{"formula": "tetragonal Ag3O4Ru", "sg": "P4_122", "xc": "HSE06", "calculated smallest valence-to-conduction band separation at the same k-point [eV]": 1.58}
{"formula": "orthorhombic LiMnO9P3", "sg": "P2_12_12_1", "xc": "r²SCAN+U", "calculated smallest valence-to-conduction band separation at the same k-point [eV]": 4.79}
{"formula": "rhombohedral BiO8RbS2", "sg": "R-3", "xc": "r2SCAN", "calculated smallest valence-to-conduction band separation at the same k-point [eV]": 5.19, "calculated E_gap with SO coupling [eV]": 3.73}
{"formula": "monoclinic Ag2PuRb2S4", "sg": "C2/m", "xc": "HSE06", "calculated smallest valence-to-conduction band separation at the same k-point [eV]": 1.38}
{"formula": "tetragonal O4TaTi", "sg": "I4_1md", "xc": "HSE06", "calculated smallest valence-to-conduction band separation at the same k-point [eV]": 2.09, "calculated E_gap with SO coupling [eV]": 2.04}
{"formula": "quadruple perovskite CaCu3Mn4O12", "xc": "r²SCAN+U", "calculated smallest valence-to-conduction band separation at the same k-point [eV]": 0.64}
{"formula": "orthorhombic AsLiMo2O9", "sg": "Pmmn", "xc": "HSE06", "calculated smallest valence-to-conduction band separation at the same k-point [eV]": 4.27, "calculated E_gap with SO coupling [eV]": 4.26}
{"formula": "monoclinic Ag2Br5Sb", "sg": "Cm", "xc": "HSE06", "calculated smallest valence-to-conduction band separation at the same k-point [eV]": 3.08, "calculated E_gap with SO coupling [eV]": 2.79, "calculated SOC-corrected minimum direct gap [eV]": 3.04}